DFT results

## Sr<sub>2</sub>NF (space group Fd-3m), calculated at 300 K
DFT-r2SCAN results
frequency below which phonons contribute 50% of κ<sub>L</sub>: 41 cm^-1
frequency below which phonons contribute 90% of κ<sub>L</sub>: 181 cm^-1

## bismuthinite (Bi<sub>2</sub>S<sub>3</sub>) (space group Pnma)
r2SCAN and r2SCAN+rVV10 results
electronic part of the relative permittivity (ε<sub>el</sub>): 11.9
ionic dielectric constant ε<sub>ion</sub>: 53.9
refractive index (RI): 3.45
linear birefringence: 0.527
R (below E<sub>g</sub>): 0.303
electronic polarizability volume: 23.5 Å³ per formula unit
expt.: electronic permittivity = 10.9 (orthorhombic)